Al₃TaTi₂ (P4/mmm) / DFT-LDA / mass density: 6.352 g cm⁻³ / ⟨dNN⟩: 2.768 Å / lattice parameter a: 2.768 Å / lattice constant c: 12.20 Å / average distance from the Al site to its first coordination shell: 2.931 Å